Computed values

vdW-DF-cx predicts that neutral Va(Sc) in Mg₇Sc (space group I4/mmm) (72-atom supercell) has a D(E) averaged from about 0.4 eV below to about 0.4 eV above EF of 0.563 states/eV per atom.
HSE06 predicts that neutral Ti(W) (site 1 of 3) in Hf₃Ti₂W₃C₄ (space group P3m1) (48-atom supercell) has a D(E) averaged from about 0.4 eV below to about 0.4 eV above EF of 0.515 states/eV per atom.
r²SCAN gives Be(Ru) in orthorhombic RuB₂ (1-in-8 replacement) a D(E) averaged from about 0.4 eV below to about 0.4 eV above EF of 0.230 states/eV per atom.
rVV10 gives P(Se) (site 2 of 3) in TaWSSe₃ (space group P-3m1) (1-in-18 replacement) a D(E) averaged from about 0.4 eV below to about 0.4 eV above EF of 0.351 states/eV per atom.
r2SCAN+D4 gives BaCuBiAs (space group P4/nmm) a D(E) averaged from about 0.4 eV below to about 0.4 eV above EF of 0.514 states/eV per atom.
PBEsol predicts that Nb₅C₂ (space group P-1) has a D(E) averaged from about 0.4 eV below to about 0.4 eV above EF of 0.638 states/eV per atom.
r2SCAN+rVV10 gives a neutral O interstitial in Nb2Rh3Ni3 (space group Pmmm) (32-atom cell) a D(E) averaged from about 0.4 eV below to about 0.4 eV above EF of 0.591 states/eV per atom.
r²SCAN gives neutral Va(Br) (site 2 of 4) in a sheet of Nb₃Br₈ (33-atom supercell) a D(E) averaged from about 0.4 eV below to about 0.4 eV above EF of 0.309 states/eV per atom.
MVS gives beta-Nb₂C (space group P-31m) a D(E) averaged from about 0.4 eV below to about 0.4 eV above EF of 0.446 states/eV per atom.
PBEsol gives neutral Va(C) in Si₁₁C (space group P-4m2) (48-atom supercell) a D(E) averaged from about 0.4 eV below to about 0.4 eV above EF of 0.099 states/eV per atom.
r2SCAN+SOC gives P(As) (site 7 of 8) in ordered In₀.₂₅Al₀.₇₅BAs₂ (space group Cm) (1-in-24 replacement) a D(E) averaged from about 0.4 eV below to about 0.4 eV above EF of 0.064 states/eV per atom.
optPBE-vdW gives a neutral Mg vacancy (site 3 of 5) in Mg14AgIn (space group P4/mmm) (32-atom cell) a D(E) averaged from about 0.4 eV below to about 0.4 eV above EF of 0.436 states/eV per atom.
HSE06 predicts that a neutral Ti interstitial in Ti8CO4 (space group P-4m2) (26-atom cell) has a D(E) averaged from about 0.4 eV below to about 0.4 eV above EF of 0.377 states/eV per atom.
HSE06 gives Ni substituting for Pt in NbPt2 (space group Immm) (1 in 18) a D(E) averaged from about 0.4 eV below to about 0.4 eV above EF of 0.447 states/eV per atom.
r2SCAN+D3(BJ) predicts that P(S) (site 2 of 4) in Nb₂MoVS₈ (space group P-6m2) (1-in-24 replacement) has a D(E) averaged from about 0.4 eV below to about 0.4 eV above EF of 0.349 states/eV per atom, an electron spin polarization in an energy window around EF of -30.86 % and a maximum site-projected spin moment of 1.015 μB.
PBEsol gives Ru(Co) (next to 2 Co, 4 Fe and 6 Pd) in Fe₂Co₃Pd₃ (space group P-4m2) (1-in-12 replacement) a D(E) averaged from about 0.4 eV below to about 0.4 eV above EF of 0.914 states/eV per atom, an electron spin polarization in an energy window around EF of -41.42 %, a total spin magnetic moment of the cell of 45.89 μB and a maximum site-projected spin moment of 3.059 μB.